First-principles data

We ran r2SCAN+rVV10 on P4/nmm Bi2OS2(001) on P-3m1 La2O3(0001) and found that its work of separation is 0.44 J/m2, its minimum atom–atom distance between film and substrate is 2.91 Å and its interface dipole (ID) is 0.25 eV.

We ran r2SCAN+rVV10 on a C(0001) [P6_3/mmc]/Pd2Si(0001) [P-62m] junction and found that its work of separation is 0.53 J/m2, its minimum atom–atom distance between film and substrate is 2.97 Å and its Φ(C) − Φ(Pd2Si) is -0.28 eV.

When a CdCl2(0001) [R-3m]/Nb2O5(111) [C2/c] junction is calculated with r2SCAN+rVV10, the work of separation is 0.28 J/m2, the minimum atom–atom distance between film and substrate is 2.99 Å and the interface dipole (ID) is -0.32 eV.

We ran r2SCAN+rVV10 on an Au(111) [Fm-3m]/Zr5Si3(0001) [P6_3/mcm] junction and found that its work of separation is 3.86 J/m2, its minimum atom–atom distance between film and substrate is 2.45 Å and its Φ(Au) − Φ(Zr5Si3) is 2.26 eV.

We ran r2SCAN+rVV10 on an In(101) [I4/mmm]/Zr3O(0001) [R-3c] junction and found that its work of separation is 3.11 J/m2, its minimum atom–atom distance between film and substrate is 3.11 Å and its Φ(In) − Φ(Zr3O) is -0.41 eV.

We ran r2SCAN+rVV10 on a MgCN2(01-12) [R-3m]/MgTe2(100) [Pa-3] junction and found that its work of separation is 0.45 J/m2, its minimum atom–atom distance between film and substrate is 2.23 Å and its interface dipole (ID) is -1.10 eV.

We ran r2SCAN+rVV10 on Mo(110) on Ta2B(101) (CuAl2 structure) and found that its work of separation is 4.95 J/m2, its adhesion work (no more than twice the surface energy of the metal) is 4.95 J/m2, its Young–Dupré contact angle is 62 deg and its metal–substrate distance is 1.94 Å.

We ran r2SCAN+rVV10 on a TaSb2(10-1) [C2/m]/ZrO2(111) [Fm-3m] junction (remark: this method failed a lab check: work of separation) and found that its work of separation is 0.31 J/m2.

When Pm-3m TmIn3(100) on I4/mcm Cr5B3(112) is calculated with r2SCAN+rVV10, the work of separation is 3.20 J/m2, the minimum atom–atom distance between film and substrate is 2.40 Å and the Φ(TmIn3) − Φ(Cr5B3) is -1.37 eV.

When a film of Na(110) on Ti-terminated Ti5Si3(0001) (Mn5Si3 type) is calculated with r2SCAN+rVV10, the work of separation is 1.06 J/m2, the adhesion work (no more than twice the surface energy of the metal) is 0.53 J/m2, the Young–Dupré contact angle is 0 deg and the metal–substrate distance is 2.12 Å.

We ran r2SCAN+rVV10 on a film of Sc(0001) on PdSi(011) (MnP type) (remark: this method failed its lab check) and found that its work of separation is 3.88 J/m2, its adhesion work (no more than twice the surface energy of the metal) is 3.00 J/m2 and its Young–Dupré contact angle is 0 deg.

When a Co2Si(001) [Pnma]/LaN(100) [Fm-3m] junction is calculated with r2SCAN+rVV10 (remark: this method failed a lab check: work of separation), the work of separation is 2.70 J/m2.

When a ZnAs(010) [Pbca]/NiF2(100) [P4_2/mnm] junction is calculated with r2SCAN+rVV10, the work of separation is 0.99 J/m2, the minimum atom–atom distance between film and substrate is 2.01 Å and the interface dipole (ID) is -1.30 eV.

When a NaH(100) [Fm-3m]/AlGaN2(100) [Pmc2_1] [wurtzite (11-20)] junction is calculated with r2SCAN+rVV10, the work of separation is 1.11 J/m2, the minimum atom–atom distance between film and substrate is 1.75 Å and the interface dipole (ID) is -3.40 eV.

We ran r2SCAN+rVV10 on a TaC(100) [Fm-3m]/LaAlO3(110) [Pm-3m] junction (remark: this method failed a lab check: work of separation) and found that its work of separation is 1.42 J/m2.

We ran r2SCAN+rVV10 on F-43m AlAs(111)A on R-3m Bi2Se3(0001) and found that its work of separation is 0.75 J/m2, its minimum atom–atom distance between film and substrate is 2.38 Å and its interface dipole (ID) is -0.47 eV.

When R32 Ni3Se2(10-11) on P-3m1 PdTe2(0001) is calculated with r2SCAN+rVV10, the work of separation is 0.74 J/m2, the minimum atom–atom distance between film and substrate is 2.55 Å and the Φ(Ni3Se2) − Φ(PdTe2) is -0.24 eV.

When a Sb2S3(100) [Pnma]/BN(110) [F-43m] junction is calculated with r2SCAN+rVV10, the work of separation is 0.37 J/m2, the minimum atom–atom distance between film and substrate is 2.10 Å and the interface dipole (ID) is -0.69 eV.

We ran r2SCAN+rVV10 on a TiSe2(0001) [P-3m1]/ZnS(110) [F-43m] junction (remark: this method failed a lab check: work of separation) and found that its work of separation is 0.24 J/m2.

We ran r2SCAN+rVV10 on a film of Al(001) on VB(101) (CrB type) and found that its work of separation is 3.28 J/m2, its adhesion work (no more than twice the surface energy of the metal) is 2.39 J/m2, its Young–Dupré contact angle is 0 deg and its metal–substrate distance is 1.55 Å.

When a ZrS(001) [P4/nmm]/AlGaAs2(001) [P-4m2] [zincblende (100)] junction is calculated with r2SCAN+rVV10 (remark: this method failed a lab check: work of separation), the work of separation is 0.49 J/m2.

When a Sr(0001) [P6_3/mmc]/Nd2O3(0001) [P-3m1] junction is calculated with r2SCAN+rVV10 (remark: this method failed a lab check: work of separation), the work of separation is 0.72 J/m2.

We ran r2SCAN+rVV10 on a film of Cd(0001) on Pt2Si(101) (ThH2 type) and found that its work of separation is 1.89 J/m2, its adhesion work (no more than twice the surface energy of the metal) is 0.92 J/m2, its Young–Dupré contact angle is 0 deg and its metal–substrate distance is 2.22 Å.

We ran r2SCAN+rVV10 on a Nb2Se(001) [C2/m]/NaTmS2(10-14) [R-3m] junction (remark: this method failed a lab check: work of separation) and found that its work of separation is 0.64 J/m2.

We ran r2SCAN+rVV10 on a Ta2C(01-11) [P-3m1]/AuZn(110) [Pm-3m] junction and found that its work of separation is 2.95 J/m2, its minimum atom–atom distance between film and substrate is 2.12 Å and its Φ(Ta2C) − Φ(AuZn) is -0.40 eV.

We ran r2SCAN+rVV10 on a Mg2Ge(110) [Fm-3m]/KPrO2(10-14) [R-3m] junction and found that its work of separation is 0.85 J/m2, its minimum atom–atom distance between film and substrate is 1.96 Å and its interface dipole (ID) is 2.64 eV.

We ran r2SCAN+rVV10 on a SmSF(001) [P4/nmm]/KMgF3(100) [Pm-3m] junction and found that its work of separation is 0.63 J/m2, its minimum atom–atom distance between film and substrate is 2.64 Å and its interface dipole (ID) is -0.23 eV.

We ran r2SCAN+rVV10 on an AlGaAs2(100) [P-4m2] [zincblende (110)]/AlInAs2(112) [P-4m2] [zincblende (110)] junction, coincidence cell 3 and found that its work of separation is 1.80 J/m2, its d_min across the interface is 2.45 Å and its interfacial dipole step Δ_dip is 0.05 eV.

When a film of Cd(0001) on SrHfO3(001) (orthorhombic perovskite type) is calculated with r2SCAN+rVV10 (remark: this method failed a lab check: a work of adhesion's change between two substrates), the work of separation is 0.66 J/m2, the adhesion work (no more than twice the surface energy of the metal) is 0.66 J/m2 and the Young–Dupré contact angle is 64 deg.

We ran r2SCAN+rVV10 on a MgO(100) [Fm-3m]/Ca2Si(100) [Pnma] junction and found that its work of separation is 0.51 J/m2, its minimum atom–atom distance between film and substrate is 2.37 Å and its interface dipole (ID) is -0.51 eV.

We ran r2SCAN+rVV10 on P-4m2 InGaP2(100) [zincblende (110)] on I-42d ZnSnP2(110) and found that its work of separation is 1.90 J/m2, its d_min across the interface is 2.34 Å and its interfacial dipole step Δ_dip is 0.10 eV.

When a NiSb(10-10) [P6_3/mmc]/ScAuSn(110) [F-43m] junction is calculated with r2SCAN+rVV10 (remark: this method failed a lab check: work of separation), the work of separation is 1.55 J/m2.